Computed values

r2SCAN on r2SCAN+rVV10 geometries predicts that a V atom (in C6H14O3V; bonded to 3 O, and to N of the surface) of the adsorbed product of the step N-H* + VO(OiPr)3 → N-VO(OiPr)2* + iPrOH on β-Si₃N₄ (0001) with surface densities of 6.0 nm⁻² for NH₂ and 6.0 nm⁻² for NH (areal coverage of 0.67 per square nanometer) (remark: the product may have lower forms; less sure, as electrons probably drifted into a level that the hole pulls down) has a net Bader charge of the core-ionized vanadium atom, core-hole charge included of 1.81 e and an increase in the adsorbate's Bader electron population with the core hole (an overestimate of the charge transfer) of 0.57.
DFT-r2SCAN gives V on Al's site at the antiphase boundary on (112) in NiAl (space group Pm-3m) (with a shift of 1/2[11-1]) a Bader charge of V at the site nearest the fault plane of 0.79 e, a nearest-neighbor distance of V on the site nearest the fault plane of 2.429 Å, a net atomic charge of V from Bader analysis, far from the fault of 1.08 e, a V nearest-neighbour distance far from the fault plane of 2.448 Å and a ΔV_rel at a site remote from the fault plane of 1.0 Å^3.